Simulation summary

Ga₂Ge₂O₇/4H-SiC was studied in DFT (r2SCAN) (remark: a learned potential made the glass), where its density of the dielectric equals 4.064 g cm⁻³ and its electronic dielectric constant of the gate insulator equals 2.834.
amorphous Zn0.6Al0.4O0.73N0.31 on 4H-SiC was studied in DFT (r2SCAN) (remark: a learned potential made the glass), where its density of the dielectric equals 3.961 g cm⁻³ and its electronic dielectric constant of the gate insulator equals 3.604.